Simulation summary

Crystal & System & Theory & Remark & Ground-state partial charge on Mo from Bader analysis [e] & Mo Bader charge (core-hole state, incl. hole charge) [e] \\
\hline
half-monolayer (2×1) phase of O in triply coordinated sites on Mo(110) & surface Mo atom (bonded to 2 O and 10 Mo, and to O and C of the adsorbate; 1.1 Å below the adsorbate-free surface's top heavy atom) beside reacted tricarbonyl(1,3-cyclohexadiene)ruthenium (split into C8H8O2Ru (on Mo and O) and CO (on Mo)), adsorbed at a surface density of 0.89 × 10¹⁴ per cm² & r2SCAN on r2SCAN+rVV10 geometries & other products may be lower & 0.77 & 0.31 \\